First-principles data

| compound | symmetry | system | theory | energy of formation [eV] |
|---|---|---|---|---|
| ZnInAlO4 | R3m | neutral point defect V(Al), 49-atom host supercell, chemical potentials taken from the elemental phases | PET-OMat-S (machine-learned potential) | 10.40 |
| CdZnGe2O6 | R3 | neutral Cd vacancy, 40-atom cell, from the pure elements | PBE | 5.13 |